Calculated properties

HSE run on lead(IV) sulfide (PbS₂) (space group P6₃mc) finished: effective mass of electrons = 0.31 mₑ
r²SCAN run on ordered Hf₀.₅Zr₀.₅S₁.₇₅Se₀.₂₅ (space group P3m1), +1% uniaxial strain along [0001] finished: effective mass of electrons = 0.68 mₑ
GGA-PBEsol run on BaIn2O4 (space group P21/m), -1.6% biaxial strain in the (100) plane finished: effective mass of electrons = 0.33 mₑ
r²SCAN run on MgHg₂S₃ (space group Cm) finished: effective mass of electrons = 0.11 mₑ
GGA-PBEsol run on SrCu₂O₂ (space group I4₁/amd), +1% biaxial strain in the (001) plane finished: effective mass of electrons = 0.39 mₑ
GGA-PBEsol run on AgBiTe2 (space group R3m) (remark: doubtful) finished: effective mass of electrons = 0.35 mₑ
HSE run on ferroelectric LiTaO3 (space group R3c) finished: effective mass of electrons = 0.95 mₑ
revTPSS run on Si2PN3 (space group P21) finished: effective mass of electrons = 0.53 mₑ